compound	space group	system	functional	remark	energy of the true interstitial above the lowest form, where it takes a host atom's site [eV]
HfN	Fm-3m	Ga migration by the interstitial mechanism	r²SCAN	not checked against measurements	3.38